{"formula": "NbSi3C4", "sg": "P3m1", "xc": "PET-MAD-S 1.6 (machine-learned potential)", "lowest Γ-point phonon frequency excluding acoustic modes (imaginary reported as negative) [cm^-1]": 118.8}
{"formula": "orthorhombic ruthenium diboride", "case": "[100] axis strained uniaxially by -0.8%", "xc": "PBEsol", "lowest Γ-point phonon frequency excluding acoustic modes (imaginary reported as negative) [cm^-1]": 139.4}
{"formula": "AlInSc2N4", "sg": "P4/mmm", "xc": "PBEsol", "lowest Γ-point phonon frequency excluding acoustic modes (imaginary reported as negative) [cm^-1]": -59.58}
{"formula": "InAl3", "sg": "Pm-3m", "case": "biaxial ε_∥ = +1.5%, (111) plane", "xc": "MACE-MPA-0 (machine-learned potential)", "lowest Γ-point phonon frequency excluding acoustic modes (imaginary reported as negative) [cm^-1]": 85.68}